Computed values

| compound | symmetry | theory | electrical resistivity at 300 K [μΩ-cm] |
|---|---|---|---|
| ThCeSi4 | No. 191 | GGA-PBEsol | 16.9 |